Calculated properties

Y3ZnAl2 [P-3m1] by MACE-MPA-0 (machine-learned potential) -> elastic constant C44 32.41 GPa, Poisson's ratio (Hill average) 0.249, longitudinal speed of sound in a polycrystal 4.940 km/s, transverse speed of sound in a polycrystal 2.857 km/s, elastic Debye temperature 329.8 K
Hf3TiZr4O4 [P3m1] by MACE-MPA-0 (machine-learned potential) -> elastic constant C44 76.97 GPa, highest zone-centre vibration of the computed cell 343.7 cm⁻¹, energy of mixing from HfZrO and TiZrO in the P3m1 structure -2.823 meV/atom, Poisson's ratio (Hill average) 0.323, longitudinal speed of sound in a polycrystal 5.550 km/s, transverse speed of sound in a polycrystal 2.839 km/s